Q: What does r²SCAN+rVV10 give for the reaction PH2C(CH3)3(g) → PH2* + C(CH3)3* (dissociative adsorption; PH2 goes to the Si rest atom and C(CH3)3 to the Si adatom) at an adatom and the nearest rest atom (bare Si and bare Si) on clean Si(111)-2×2 with adatoms (1.54 nm² cell)?
A: The P-Si bond length of the newly formed bond in the product is 2.27 Å and the C-Si bond length of the newly formed bond in the product is 1.91 Å.